formula & symmetry & system & theory & remark & result \\
\hline
Ba3OS2 & No. 164 & +1.6% uniaxial strain along [1-100] & DFT (LDA) & - & energy relative to the unstrained cell 0.985 meV/atom; uniaxial stress, positive in tension 0.785 GPa \\
spinel N4Si3 & - & +1.8% shear strain between [001] and [110] & DFT-PBEsol & - & energy relative to the unstrained cell 2.780 meV/atom; shear stress 5.967 GPa \\
zinc-blende CdS & F-43m & -1% uniaxial strain along [001] & PET-OMat-S (machine-learned potential) & - & energy relative to the unstrained cell 0.206 meV/atom; uniaxial stress, positive in tension -0.267 GPa \\
B3 BeSe & - & +0.8% biaxial strain in the (110) plane & GFN1-xTB (tight binding) & - & energy relative to the unstrained cell 1.441 meV/atom; mean in-plane stress, positive in tension 1.677 GPa \\
half-Heusler GeIrNb & No. 216 & -3% uniaxial strain along [111] & DFT-PBEsol & - & energy relative to the unstrained cell 13.30 meV/atom; uniaxial stress, positive in tension -7.905 GPa \\
Al3N2P & No. 156 & +1.5% shear strain between [0001] and [11-20] & HISS & - & energy relative to the unstrained cell 0.683 meV/atom; shear stress 1.117 GPa \\
rhombohedral LaAlO3 & R-3c & +2.25% shear strain between [1-100] and [11-20] & PBEsol+D3(BJ) & - & energy relative to the unstrained cell 1.511 meV/atom; shear stress 2.446 GPa \\
AlN2Sc & No. 160 & +3% biaxial strain in the (0001) plane, other dimensions held & DFT-r2SCAN & - & energy relative to the unstrained cell 25.57 meV/atom; mean in-plane stress, positive in tension 10.53 GPa \\
AlGaIn2Se4 & No. 1 & -0.8% biaxial strain in the (001) plane & DFT-PBEsol & - & energy relative to the unstrained cell 0.678 meV/atom; mean in-plane stress, positive in tension -0.539 GPa \\
Mo3SSe4Te & No. 8 & -2.4% biaxial strain in the (100) plane & GFN1-xTB (tight binding) & doubtful: it relaxed to a cell whose proportions differ from the given one's by over 8% & energy relative to the unstrained cell 8.432 meV/atom; mean in-plane stress, positive in tension -3.093 GPa \\
Al2N4ScY & No. 160 & -0.8% biaxial strain in the (10-10) plane & SevenNet-0 (machine-learned potential) & - & energy relative to the unstrained cell 0.874 meV/atom; mean in-plane stress, positive in tension -1.679 GPa \\
Ag4BaGe2Si2Sr & No. 38 & +3% biaxial strain in the (001) plane & DFT-r2SCAN & doubtful & energy relative to the unstrained cell 12.56 meV/atom \\